First-principles data

compound  case  functional  remark  computed cell bandgap at the Γ point after the reaction [eV]
vitreous TiO2  reaction Ti-O + HF → Ti-F + H-O of one molecule with one Ti-O bond, one bond selected for low ETS, r = 1.88 Å, CN(attacked Ti) = 6 O, CN(leaving O) = 3 Ti, θ(Ti–O–Ti) = 94° and 131° relative to the bond  PBE0-D3(BJ) on r2SCAN+rVV10 geometries  a learned potential made the glass; the attacked bond doesn't fully break  4.96